Relaxed structures from a DFT study of interstitial H near the interface of amorphous HfO2 on monolayer MoS2

They can include metastable forms and reference structures, such as a clean host or a free molecule. Learned potentials proposed many of the starting structures, and made any amorphous part.

A periodic cell (H9Hf46Mo16O96S32, charge -1), relaxed in r2SCAN+rVV10:
199
Lattice="12.6898 0 0 0 10.9897 0 0 0 19.6023" pbc="T T T"
S 7.7 1.361 1.347
S 1.462 1.332 1.52
S 4.599 1.348 1.544
S 9.389 4.045 1.498
S 12.557 4.04 1.518
S 6.182 4.082 1.519
S 1.477 6.801 1.55
S 7.786 6.842 1.486
S 10.982 6.779 1.455
S 3.066 9.59 1.524
S 6.213 9.608 1.543
S 9.434 9.628 1.518
S 12.613 9.56 1.48
S 10.944 1.279 1.562
S 3.026 4.073 1.563
S 4.602 6.853 1.554
Mo 9.159 0.529 3.046
Mo 7.771 3.106 3.04
Mo 9.37 5.908 3.027
Mo 11.057 8.595 3.017
Mo 7.817 8.666 3.045
Mo 3.02 0.422 3.099
Mo 12.608 0.362 3.068
Mo 6.248 0.484 3.077
Mo 1.44 3.147 3.109
Mo 10.962 3.146 3.077
Mo 4.612 3.172 3.103
Mo 3.049 5.904 3.112
Mo 6.216 5.93 3.065
Mo 12.543 5.881 3.062
Mo 1.481 8.65 3.066
Mo 4.63 8.681 3.098
S 9.436 9.596 4.523
S 1.422 1.309 4.649
S 10.898 1.271 4.604
S 6.232 4.091 4.617
S 9.36 4.075 4.606
S 12.528 4.07 4.638
S 1.443 6.815 4.638
S 4.653 6.838 4.646
S 7.818 6.847 4.6
S 10.944 6.798 4.589
S 12.586 9.531 4.598
S 3.044 9.568 4.65
S 6.25 9.597 4.636
S 4.623 1.337 4.65
S 7.722 1.399 4.744
S 3.04 4.079 4.678
H 8.996 10.087 6.629
H 11.355 7.448 6.81
H 8.945 3.389 7.12
O 2.463 2.071 7.25
O 9.127 10.728 7.343
O 11.888 10.678 7.279
O 12.005 2.583 7.377
H 6.263 5.428 7.373
O 12.144 7.526 7.367
Hf 10.674 1.186 7.451
O 6.661 6.299 7.545
O 1.544 4.766 7.613
O 3.6 6.622 7.615
O 5.297 3.874 7.782
O 4.27 9.805 7.82
O 8.893 2.832 7.918
O 1.872 9.791 7.981
Hf 3.557 4.724 8.225
Hf 3.069 0.533 8.313
O 5.134 1.093 8.265
Hf 0.991 2.861 8.341
O 11.002 4.987 8.357
Hf 12.625 9.3 8.405
O 7.527 8.962 8.484
Hf 6.566 2.584 8.622
Hf 0.073 5.838 8.552
Hf 3.214 8.227 8.614
Hf 5.948 10.208 8.832
O 1.268 7.513 9.075
O 7.464 0.663 9.237
Hf 7.171 7.029 9.241
O 1.008 1.121 9.303
O 10.397 0.742 9.392
O 9.085 6.434 9.416
O 10.681 8.857 9.425
Hf 9.066 10.062 9.38
O 2.958 3.206 9.574
O 7.441 4.412 9.552
Hf 9.576 4.401 9.593
O 5.261 8.088 9.556
O 0.595 4.268 9.935
O 3.649 5.574 10.122
O 3.136 0.205 10.324
O 12.146 6.554 10.432
O 0.416 9.708 10.372
O 5.929 2.53 10.501
O 11.094 3.204 10.587
O 3.022 8.324 10.753
O 5.76 10.565 10.778
Hf 10.178 7.366 10.938
O 8.407 8.541 10.858
O 8.519 2.647 11.005
O 6.456 6.219 11.083
Hf 1.135 0.529 11.185
Hf 0.841 7.928 11.176
Hf 10.272 1.564 11.279
Hf 4.581 6.985 11.254
O 8.833 10.929 11.311
Hf 7.065 1.061 11.423
Hf 2.852 4.034 11.391
O 10.216 5.349 11.378
Hf 6.805 4.157 11.526
Hf 12.158 4.703 11.627
Hf 4.002 10.194 11.843
O 1.461 5.505 11.952
O 1.753 2.319 12.102
O 11.615 8.262 12.142
O 12.013 0.773 12.186
O 4.814 4.228 12.24
O 5.179 8.599 12.493
O 2.051 10.28 12.509
Hf 8.234 9.309 12.765
O 6.796 2.433 13.043
O 8.164 4.661 13.002
O 9.247 7.407 12.992
O 1.488 7.93 13.041
O 4.508 0.602 13.076
O 3.708 6.55 13.069
O 7.106 10.89 13.212
O 9.774 1.688 13.273
O 12.308 3.616 13.384
O 9.948 9.837 13.504
O 12.161 6.162 13.6
O 2.715 4.078 13.688
Hf 1.765 6.115 13.98
Hf 11.154 0.367 14.114
Hf 1.298 2.618 14.14
O 5.994 5.949 14.119
Hf 11.036 7.941 14.083
Hf 8.485 2.989 14.27
Hf 8.019 6.284 14.345
Hf 4.954 7.715 14.314
Hf 4.615 4.465 14.351
O 7.129 8.318 14.393
Hf 1.589 9.489 14.384
Hf 5.857 0.883 14.484
O 12.235 9.592 14.594
O 1.681 0.578 14.68
O 3.532 9.115 14.881
O 4.706 2.523 15.115
Hf 11.526 4.81 15.115
O 9.942 6.154 15.104
O 12.414 1.804 15.34
O 10.162 3.282 15.397
O 0.908 4.691 15.386
O 3.519 5.934 15.39
O 1.38 7.563 15.39
O 7.791 4.526 15.46
O 7.465 1.802 15.578
O 5.643 10.31 15.733
O 10.145 0.567 15.772
O 9.775 8.744 15.85
O 2.189 2.667 16.147
O 11.901 6.765 16.214
O 7.847 6.907 16.442
O 5.232 7.754 16.358
O 5.323 4.511 16.556
Hf 7.086 8.878 16.59
Hf 1.229 0.784 16.721
O 1.61 9.731 16.675
Hf 3.864 9.568 16.871
Hf 11.132 2.139 16.998
Hf 4.16 2.629 17.066
O 11.723 4.181 17.108
Hf 10.082 7.159 17.07
O 8.017 10.554 17.121
Hf 0.674 7.877 17.191
O 3.318 0.584 17.251
Hf 1.097 4.068 17.33
Hf 7.294 5.025 17.309
Hf 4.074 6.148 17.331
Hf 10.187 10.247 17.344
O 12.03 0.18 17.374
Hf 7.641 1.533 17.584
O 2.951 7.81 17.726
O 5.692 1.772 17.908
O 3.122 4.356 17.914
O 11.495 8.554 17.881
O 0.454 2.307 17.986
O 7.981 3.405 18.072
O 5.604 9.308 18.145
O 9.705 1.244 18.152
O 9.173 5.686 18.22
O 0.924 6.041 18.208
O 8.838 8.532 18.212
O 5.829 6.064 18.484
H 9.576 4.981 18.744
H 5.814 9.901 18.881
H 1.343 6.167 19.083
H 6.022 6.699 19.188
H 8.748 8.454 19.173

A periodic cell (H9Hf46Mo16O96S32, charge -1), relaxed in r2SCAN+rVV10:
199
Lattice="12.6898 0 0 0 10.9897 0 0 0 19.6023" pbc="T T T"
H 11.768 6.476 0.853
S 10.614 7.131 1.073
S 7.777 1.459 1.509
S 11.005 1.458 1.539
S 6.194 4.192 1.549
S 9.43 4.155 1.511
S 7.725 6.942 1.482
S 12.631 9.681 1.476
S 9.368 9.758 1.469
S 1.48 1.446 1.564
S 4.617 1.459 1.572
S 3.048 4.19 1.629
S 12.603 4.216 1.598
S 1.447 6.894 1.602
S 4.591 6.959 1.598
S 3.064 9.69 1.562
S 6.19 9.713 1.553
Mo 10.981 8.747 2.942
Mo 9.387 6.05 2.972
Mo 7.8 8.776 3.04
Mo 3.05 0.522 3.132
Mo 6.22 0.542 3.108
Mo 9.38 0.544 3.056
Mo 12.568 0.494 3.078
Mo 4.648 3.274 3.148
Mo 7.813 3.291 3.065
Mo 11.016 3.271 3.116
Mo 6.216 6.032 3.101
Mo 1.486 8.743 3.103
Mo 4.641 8.785 3.134
Mo 1.471 3.247 3.167
Mo 3.062 6.024 3.175
Mo 12.644 5.972 3.261
S 10.95 6.95 4.537
S 9.431 9.643 4.533
S 10.953 1.411 4.64
S 7.819 1.469 4.636
S 9.402 4.23 4.61
S 7.852 6.95 4.598
S 12.541 9.626 4.579
S 1.428 1.38 4.669
S 4.645 1.435 4.692
S 12.574 4.138 4.734
S 3.076 4.178 4.731
S 6.265 4.206 4.66
S 1.51 6.959 4.742
S 4.676 6.951 4.697
S 3.043 9.678 4.683
S 6.263 9.691 4.662
H 8.999 10.078 6.657
H 11.312 7.43 6.841
H 8.961 3.385 7.134
O 2.465 2.038 7.25
O 11.863 10.649 7.276
O 9.104 10.751 7.341
O 12.012 2.562 7.388
H 6.254 5.414 7.389
O 12.125 7.496 7.362
Hf 10.677 1.175 7.513
O 6.661 6.284 7.539
O 1.542 4.743 7.617
O 3.605 6.595 7.621
O 5.286 3.849 7.774
O 4.264 9.767 7.824
O 8.891 2.802 7.911
O 1.864 9.753 7.97
Hf 3.549 4.701 8.242
Hf 3.056 0.492 8.315
O 5.125 1.065 8.257
Hf 1.001 2.835 8.359
O 10.973 4.966 8.351
Hf 12.617 9.268 8.402
O 7.517 8.947 8.476
Hf 6.548 2.569 8.64
Hf 0.054 5.804 8.557
Hf 3.213 8.189 8.635
Hf 5.936 10.186 8.839
O 1.258 7.481 9.07
O 7.455 0.651 9.236
Hf 7.152 7.013 9.25
O 1.004 1.082 9.298
O 10.408 0.705 9.421
O 9.064 6.408 9.419
O 10.662 8.829 9.409
Hf 9.055 10.039 9.389
O 2.943 3.182 9.583
O 7.421 4.391 9.552
Hf 9.557 4.377 9.603
O 5.249 8.056 9.575
O 0.561 4.241 9.92
O 3.644 5.546 10.135
O 3.127 0.158 10.318
O 12.136 6.526 10.435
O 0.402 9.677 10.362
O 5.904 2.517 10.508
O 11.079 3.175 10.577
O 3.014 8.272 10.771
O 8.395 8.521 10.844
O 5.75 10.548 10.775
Hf 10.164 7.335 10.932
O 8.514 2.634 10.994
O 6.456 6.206 11.093
Hf 1.123 0.497 11.191
Hf 0.833 7.903 11.176
Hf 10.266 1.546 11.303
Hf 4.57 6.936 11.302
O 8.829 10.912 11.304
Hf 7.059 1.046 11.416
Hf 2.869 3.997 11.423
O 10.205 5.32 11.379
Hf 6.791 4.143 11.544
Hf 12.147 4.662 11.632
Hf 3.993 10.16 11.848
O 1.455 5.452 11.959
O 1.738 2.289 12.085
O 11.595 8.241 12.124
O 12.001 0.742 12.189
O 4.822 4.256 12.257
O 5.2 8.58 12.481
O 2.035 10.232 12.493
Hf 8.214 9.284 12.755
O 4.498 0.596 13.046
O 6.81 2.423 13.025
O 8.149 4.666 13.019
O 9.235 7.381 12.984
O 1.462 7.881 13.039
O 3.709 6.544 13.146
O 7.098 10.872 13.18
O 9.765 1.684 13.286
O 12.267 3.573 13.364
O 9.912 9.822 13.508
O 2.728 4.024 13.669
O 12.152 6.145 13.657
Hf 1.739 6.068 13.992
Hf 11.137 0.349 14.131
Hf 1.279 2.588 14.135
Hf 11.014 7.933 14.056
O 5.978 5.947 14.182
Hf 8.493 3.007 14.272
Hf 4.991 7.747 14.335
Hf 5.855 0.874 14.447
Hf 4.589 4.467 14.433
Hf 8.014 6.276 14.382
O 7.149 8.308 14.39
Hf 1.561 9.447 14.384
O 12.211 9.581 14.544
O 1.666 0.533 14.661
O 3.512 9.084 14.839
O 4.738 2.495 15.112
O 9.956 6.163 15.127
Hf 11.524 4.774 15.177
O 12.401 1.754 15.338
O 0.894 4.557 15.325
O 1.311 7.527 15.382
O 7.481 1.786 15.529
O 10.144 3.264 15.453
O 7.765 4.516 15.494
O 3.387 5.819 15.474
O 5.66 10.285 15.659
O 10.139 0.529 15.799
O 9.883 8.704 15.86
O 2.218 2.589 16.101
O 11.94 6.54 16.422
O 5.207 7.788 16.363
O 7.808 6.913 16.456
O 5.239 4.493 16.576
Hf 7.045 8.877 16.6
O 1.597 9.67 16.641
Hf 1.235 0.713 16.711
Hf 3.86 9.509 16.847
Hf 11.181 2.08 17.034
Hf 4.188 2.459 17.081
Hf 10.116 7.109 17.1
O 8.033 10.531 17.124
O 11.789 4.078 17.159
Hf 0.778 7.729 17.248
O 3.299 0.524 17.281
Hf 1.181 3.977 17.296
Hf 7.156 5.055 17.316
Hf 10.209 10.183 17.349
O 12.027 0.115 17.392
Hf 3.757 5.984 17.446
Hf 7.699 1.545 17.502
O 1.576 5.922 17.844
O 3.02 7.908 17.79
O 5.752 1.563 17.893
O 11.55 8.471 17.917
O 0.5 2.201 18.002
O 3.203 3.994 18.041
O 7.782 3.425 18.129
O 5.61 9.422 18.14
O 9.703 1.26 18.181
O 9.122 5.627 18.177
O 8.856 8.511 18.206
O 5.625 6.056 18.499
H 5.803 10.266 18.573
H 9.482 4.873 18.66
H 5.772 6.774 19.128
H 8.751 8.32 19.146

A periodic cell (H9Hf46Mo16O96S32, charge -1), relaxed in r2SCAN+rVV10:
199
Lattice="12.6898 0 0 0 10.9897 0 0 0 19.6023" pbc="T T T"
H 0.087 6.668 0.836
S 1.218 7.384 0.953
S 4.128 7.142 1.413
S 11.946 9.912 1.44
S 2.51 9.96 1.401
S 0.858 1.65 1.511
S 4.073 1.661 1.462
S 7.263 1.661 1.527
S 2.42 4.346 1.452
S 5.677 4.369 1.495
S 7.282 7.135 1.5
S 5.668 9.932 1.479
S 8.82 9.921 1.517
S 10.405 1.675 1.596
S 8.843 4.376 1.608
S 11.959 4.405 1.588
S 10.438 7.078 1.565
Mo 2.454 6.254 2.887
Mo 0.912 8.954 2.891
Mo 2.48 0.739 3.02
Mo 5.646 0.745 3.049
Mo 4.052 3.488 3.013
Mo 5.654 6.229 3.018
Mo 10.405 8.942 3.043
Mo 4.062 8.985 2.971
Mo 7.213 8.972 3.034
Mo 8.809 0.731 3.111
Mo 12.006 0.701 3.077
Mo 0.862 3.461 3.089
Mo 7.224 3.474 3.107
Mo 8.802 6.225 3.125
Mo 10.407 3.464 3.185
Mo 11.938 6.17 3.233
S 2.484 4.455 4.543
S 4.009 7.146 4.504
S 0.94 7.161 4.498
S 12.049 9.804 4.53
S 2.457 9.856 4.52
S 0.915 1.607 4.617
S 4.05 1.663 4.58
S 5.598 4.421 4.599
S 7.176 7.164 4.616
S 8.799 9.837 4.572
S 5.61 9.881 4.581
S 7.199 1.636 4.661
S 10.418 1.576 4.701
S 8.783 4.398 4.706
S 12.015 4.352 4.733
S 10.36 7.168 4.691
H 8.988 10.071 6.68
H 11.394 7.372 6.928
O 2.572 1.94 7.225
H 9.084 3.33 7.154
O 12.059 10.629 7.305
O 12.15 2.519 7.377
H 6.419 5.342 7.422
O 12.248 7.439 7.379
O 9.309 10.658 7.377
Hf 10.825 1.123 7.523
O 1.711 4.683 7.633
O 6.84 6.207 7.568
O 3.777 6.535 7.645
O 5.447 3.79 7.796
O 4.421 9.714 7.829
O 9.034 2.739 7.926
O 2.024 9.696 7.991
Hf 3.208 0.438 8.324
O 5.282 1.009 8.264
Hf 1.145 2.771 8.347
Hf 3.715 4.647 8.278
O 11.132 4.909 8.366
Hf 0.084 9.213 8.412
O 7.677 8.895 8.485
Hf 0.216 5.744 8.568
Hf 3.374 8.139 8.64
Hf 6.713 2.507 8.655
Hf 6.091 10.13 8.855
O 1.419 7.424 9.068
O 7.615 0.588 9.249
O 1.165 1.037 9.319
Hf 7.326 6.958 9.269
O 10.562 0.652 9.432
O 9.235 6.348 9.441
O 10.834 8.77 9.431
Hf 9.222 9.973 9.407
O 3.103 3.11 9.586
O 7.593 4.324 9.573
Hf 9.727 4.314 9.622
O 5.418 8.004 9.582
O 0.713 4.18 9.916
O 3.828 5.467 10.165
O 3.294 0.094 10.332
O 0.568 9.62 10.369
O 6.077 2.455 10.527
O 12.316 6.465 10.454
O 11.249 3.109 10.593
O 3.181 8.208 10.771
O 5.915 10.492 10.79
Hf 10.342 7.269 10.95
O 8.565 8.453 10.858
O 8.687 2.568 11.015
O 6.625 6.145 11.106
Hf 1.294 0.434 11.203
Hf 1.006 7.851 11.184
Hf 10.44 1.48 11.318
Hf 4.743 6.889 11.302
O 9.003 10.847 11.321
Hf 7.232 0.983 11.429
Hf 3.064 3.914 11.445
O 10.386 5.256 11.393
Hf 6.973 4.08 11.563
Hf 12.33 4.593 11.643
Hf 4.164 10.107 11.87
O 1.642 5.357 11.974
O 1.923 2.217 12.101
O 11.775 8.182 12.139
O 12.175 0.677 12.201
O 5.012 4.17 12.281
O 5.374 8.522 12.487
O 2.203 10.158 12.502
Hf 8.397 9.219 12.766
O 6.998 2.356 13.046
O 8.338 4.602 13.038
O 9.423 7.315 12.996
O 1.647 7.805 13.045
O 4.675 0.545 13.062
O 3.897 6.471 13.145
O 7.271 10.8 13.187
O 9.946 1.616 13.305
O 12.454 3.505 13.377
O 10.091 9.755 13.531
O 2.925 3.947 13.685
O 12.343 6.081 13.671
Hf 1.931 5.998 14.004
Hf 11.321 0.281 14.147
Hf 1.47 2.518 14.147
Hf 11.204 7.868 14.071
O 6.176 5.872 14.19
Hf 8.688 2.945 14.288
Hf 5.177 7.666 14.332
Hf 4.787 4.391 14.447
Hf 8.211 6.211 14.402
O 7.339 8.238 14.394
Hf 1.749 9.368 14.399
Hf 6.045 0.816 14.455
O 12.4 9.515 14.553
O 1.862 0.46 14.672
O 3.713 9.025 14.831
O 4.94 2.431 15.138
O 10.157 6.104 15.145
Hf 11.722 4.709 15.193
O 12.595 1.681 15.345
O 1.091 4.484 15.332
O 1.511 7.456 15.397
O 7.68 1.713 15.54
O 10.34 3.198 15.468
O 7.973 4.46 15.519
O 3.592 5.75 15.477
O 5.865 10.23 15.672
O 10.334 0.459 15.82
O 10.09 8.639 15.891
O 2.423 2.517 16.108
O 5.411 7.724 16.347
O 12.152 6.459 16.452
O 8.018 6.864 16.489
O 5.451 4.433 16.599
Hf 7.242 8.816 16.587
O 1.803 9.599 16.649
Hf 1.442 0.64 16.717
Hf 4.065 9.439 16.84
Hf 11.384 2.009 17.041
Hf 4.392 2.38 17.107
Hf 10.339 7.045 17.127
O 11.995 4.001 17.169
O 8.239 10.442 17.166
O 3.504 0.452 17.292
Hf 1.391 3.904 17.3
Hf 7.361 4.997 17.339
Hf 0.999 7.658 17.286
O 12.236 0.044 17.402
Hf 10.425 10.11 17.379
Hf 7.903 1.469 17.507
Hf 3.969 5.911 17.453
O 1.801 5.839 17.846
O 3.238 7.836 17.763
O 5.959 1.485 17.909
O 11.781 8.395 17.939
O 0.706 2.13 18.004
O 7.982 3.354 18.135
O 3.417 3.915 18.056
O 5.827 9.32 18.136
O 9.906 1.187 18.194
O 9.331 5.579 18.222
O 9.159 8.45 18.298
O 5.828 6.037 18.502
H 6.022 10.152 18.592
H 9.705 4.815 18.676
H 6.007 6.805 19.061
H 9.092 8.249 19.239

A periodic cell (H9Hf46Mo16O96S32, net moment 1 μB), relaxed in r2SCAN+rVV10:
199
Lattice="12.6898 0 0 0 10.9897 0 0 0 19.6023" pbc="T T T"
H 0.743 4.794 0.396
S 12.55 4.261 1.336
S 1.339 1.457 1.507
S 4.498 1.477 1.528
S 7.661 1.475 1.518
S 2.949 4.218 1.538
S 6.085 4.209 1.522
S 9.275 4.185 1.538
S 1.363 6.986 1.49
S 4.492 6.984 1.537
S 7.66 6.956 1.489
S 10.84 6.951 1.454
S 2.939 9.732 1.508
S 6.077 9.732 1.533
S 9.26 9.746 1.493
S 12.458 9.731 1.464
S 10.848 1.496 1.551
Mo 1.339 3.302 3.048
Mo 9.259 6.046 3.036
Mo 12.449 6.052 3.006
Mo 1.342 8.802 3.042
Mo 7.669 8.791 3.044
Mo 10.868 8.788 3.001
Mo 12.439 0.547 3.061
Mo 2.913 0.561 3.083
Mo 6.082 0.56 3.089
Mo 9.248 0.553 3.073
Mo 4.51 3.301 3.095
Mo 7.664 3.305 3.082
Mo 2.922 6.055 3.081
Mo 6.087 6.051 3.068
Mo 4.505 8.807 3.087
Mo 10.805 3.285 3.163
S 1.308 1.468 4.614
S 7.665 1.472 4.644
S 2.912 4.218 4.643
S 6.089 4.233 4.639
S 12.439 4.24 4.59
S 1.318 6.966 4.606
S 4.511 6.969 4.638
S 7.684 6.971 4.604
S 10.851 6.962 4.554
S 2.905 9.711 4.633
S 6.105 9.707 4.641
S 9.279 9.665 4.557
S 12.441 9.682 4.575
S 10.822 1.427 4.661
S 4.495 1.469 4.654
S 9.228 4.247 4.662
H 9.012 10.098 6.672
H 11.25 7.409 6.966
H 9.014 3.381 7.142
O 2.482 2.002 7.202
O 12.06 2.558 7.319
O 11.893 10.642 7.26
O 9.143 10.772 7.349
H 6.291 5.401 7.405
O 12.13 7.486 7.356
Hf 10.721 1.176 7.538
O 6.7 6.276 7.531
O 1.586 4.736 7.595
O 3.634 6.596 7.604
O 5.319 3.845 7.764
O 4.299 9.763 7.804
O 8.944 2.787 7.91
O 1.895 9.746 7.951
O 5.159 1.059 8.242
Hf 3.589 4.704 8.246
Hf 3.089 0.484 8.3
Hf 1.038 2.824 8.322
O 11.007 4.96 8.331
Hf 12.648 9.26 8.393
Hf 0.094 5.79 8.55
O 7.556 8.948 8.462
Hf 6.58 2.56 8.64
Hf 3.247 8.189 8.623
Hf 5.97 10.182 8.832
O 1.29 7.478 9.047
O 7.489 0.647 9.236
Hf 7.192 7.014 9.243
O 1.03 1.081 9.279
O 10.462 0.688 9.436
O 9.102 6.402 9.408
O 10.696 8.818 9.395
Hf 9.092 10.034 9.393
O 7.462 4.375 9.541
O 2.974 3.168 9.555
Hf 9.597 4.371 9.594
O 5.286 8.053 9.562
O 0.586 4.227 9.89
O 3.69 5.529 10.131
O 3.156 0.146 10.304
O 0.432 9.671 10.346
O 12.181 6.516 10.428
O 5.937 2.511 10.505
O 11.114 3.162 10.562
O 3.05 8.258 10.757
O 8.433 8.511 10.835
O 5.779 10.546 10.765
Hf 10.204 7.323 10.925
O 8.549 2.625 11
O 6.495 6.198 11.08
Hf 1.154 0.487 11.173
Hf 0.87 7.901 11.163
Hf 10.303 1.542 11.311
Hf 4.61 6.932 11.292
O 8.868 10.904 11.303
Hf 7.095 1.037 11.412
Hf 2.924 3.97 11.414
O 10.246 5.309 11.367
Hf 6.837 4.135 11.537
Hf 12.191 4.645 11.618
Hf 4.026 10.154 11.84
O 1.505 5.414 11.945
O 1.781 2.272 12.067
O 11.633 8.234 12.115
O 12.041 0.731 12.19
O 4.871 4.245 12.252
O 5.237 8.573 12.468
O 2.063 10.214 12.475
Hf 8.258 9.272 12.747
O 4.529 0.587 13.043
O 6.848 2.409 13.026
O 8.19 4.654 13.019
O 9.276 7.367 12.976
O 1.502 7.858 13.023
O 3.756 6.531 13.141
O 7.131 10.854 13.169
O 9.805 1.667 13.293
O 12.302 3.549 13.347
O 9.953 9.806 13.511
O 12.192 6.125 13.634
O 2.781 3.995 13.654
Hf 1.788 6.046 13.973
Hf 11.059 7.915 14.046
Hf 11.182 0.329 14.129
Hf 1.323 2.566 14.114
O 6.022 5.934 14.184
Hf 8.535 2.993 14.269
Hf 5.039 7.737 14.32
Hf 5.897 0.861 14.435
Hf 4.638 4.446 14.424
Hf 8.059 6.262 14.379
O 7.194 8.296 14.383
Hf 1.605 9.425 14.369
O 12.255 9.559 14.544
O 1.706 0.511 14.649
O 3.559 9.075 14.825
O 4.797 2.484 15.115
O 10 6.148 15.121
Hf 11.567 4.755 15.155
O 12.449 1.738 15.334
O 0.937 4.534 15.293
O 1.374 7.504 15.368
O 7.529 1.763 15.525
O 10.188 3.247 15.452
O 7.817 4.506 15.499
O 3.424 5.777 15.471
O 5.714 10.27 15.652
O 10.188 0.511 15.804
O 9.926 8.692 15.87
O 2.276 2.565 16.077
O 11.994 6.528 16.393
O 5.248 7.771 16.351
O 7.857 6.909 16.465
O 5.295 4.482 16.588
Hf 7.091 8.872 16.578
O 1.646 9.65 16.632
Hf 1.285 0.694 16.697
Hf 3.901 9.485 16.834
Hf 11.23 2.068 17.024
Hf 4.242 2.435 17.078
O 11.844 4.067 17.144
Hf 10.176 7.09 17.094
Hf 0.829 7.706 17.233
O 8.083 10.505 17.159
O 3.349 0.504 17.277
Hf 1.24 3.958 17.25
Hf 7.205 5.049 17.316
O 12.081 0.104 17.4
Hf 3.813 5.962 17.433
Hf 10.266 10.163 17.35
Hf 7.754 1.532 17.494
O 3.067 7.885 17.786
O 5.806 1.544 17.901
O 1.621 5.892 17.851
O 11.617 8.443 17.919
O 0.56 2.198 17.993
O 3.252 3.97 18.033
O 7.831 3.416 18.133
O 5.658 9.404 18.13
O 9.753 1.255 18.182
O 9.178 5.636 18.213
O 8.964 8.484 18.247
O 5.675 6.076 18.503
H 5.853 10.267 18.525
H 9.547 4.848 18.628
H 5.835 6.888 19
H 8.833 8.297 19.182
